Calculated properties

## tetragonal Zn2Ga2Te3 (space group No. 141), (103) slab
r2SCAN+rVV10 results
E_vac − E_VBM: 4.25 eV

## rhombohedral CdSb2Se2S2 (space group No. 166)
r2SCAN+rVV10 results
G-modulus: 22 GPa
tensile modulus: 55 GPa

## trigonal GaAlTeO6 (space group No. 163)
HSE06 results
atomic volume: 9.9 Å^3/atom

## monoclinic K6NaGeVO8 (space group No. 4)
Slack's formula on r2SCAN's elastic constants results
lattice thermal conductivity estimated with the Slack equation at 300 K: 0.6 W/m·K

## orthorhombic chromium sesquioxide (space group No. 60), double counting: following, bands: r2scan, kelvin: 600, wavelength: 633
r2SCAN+DMFT at 600 K with no U on the anions, paramagnetic, at long wavelengths results
long-wavelength refractive index from DMFT: 2.55
measured: Cr2O3 (R-3c): refractive index 2.5 (at 671 nm)

## rhombohedral MgGa2HfN4 (space group No. 166)
r2SCAN results
high-frequency dielectric constant: 6.36
min. optical phonon freq. (Γ point): 65 cm-1
highest optical phonon frequency for q → 0 including the nonanalytic term: 894 cm-1
mean polar phonon frequency: 284 cm-1

## rhombohedral TlYS2 (space group No. 166)
r2SCAN results
atomic volume: 26.2 Å^3/atom

## 4H-aluminium nitride
HSE06 results
atomic volume: 10.4 Å^3/atom